DFT results

| Compound | Space group | Method | Result |
|---|---|---|---|
| MgZnO2 | I41/amd | r2SCAN meta-GGA | crystallographic density Dx 5.29 g/cc; E_compound − E_competing phases 45 meV per atom |
| La12Ru36Si23B | P-6m2 | r2SCAN meta-GGA | G-modulus 107 GPa; Young's modulus E 269 GPa |
| Be3GePN5 | Pna21 | r2SCAN meta-GGA | calculated band-gap energy 5.53 eV |
| NaPaF6 | P42/m | r2SCAN+rVV10 | bulk modulus B 44 GPa |